r2SCAN+rVV10 gives the (01-12) Sc₃Ti₅N₈ surface (space group R-3m, #166) a specific surface energy of 1.7 J m-2.
DFT (r2SCAN) predicts that the (110) BaGe₆ surface (space group Cmcm, #63) has a specific surface energy of 0.5 J m-2.
r2SCAN+rVV10 gives the (110) PdGa₁₅Ge₄Sb₈Te₄ surface (space group Cm, #8) a specific surface energy of 0.8 J m-2.
DFT (r2SCAN) gives the (110) Ta₉VO₂₅ surface (space group I-4, #82) a specific surface energy of 1.1 J m-2.
DFT (LDA) predicts that the (01-12) PbInO₂ surface (space group R-3m, #166) has a specific surface energy of 0.8 J m-2.
r2SCAN+rVV10 predicts that the (113) BaAu₂Zn₂ surface (space group P4/nmm, #129) has a specific surface energy of 0.9 J m-2.
DFT (r2SCAN) predicts that the (10-11) Cu₆Ge surface (space group R-3m, #166) has a specific surface energy of 1.5 J m-2.
DFT (r2SCAN) gives the (11-20) Zn₃Al₂SeS₅ surface (space group R3, #146) a specific surface energy of 0.6 J m-2.
DFT (r2SCAN) gives the (001) surface of Ba16Ag8Sc7GaO32 (space group I4/mmm) (remark: perhaps lowered by a distortion) a specific surface energy of 1.1 J m-2.
DFT (r2SCAN) predicts that the (114) Si₂BP surface (space group I2₁2₁2₁, #24) has a specific surface energy of 1.6 J m-2.
DFT (r2SCAN) predicts that the (110) calcium molybdate surface (space group C2/m, #12) has a specific surface energy of 0.3 J m-2.
DFT (r2SCAN) predicts that the (0001) Rh₃BSb surface (space group P6₃/mmc, #194) has a specific surface energy of 1.5 J m-2.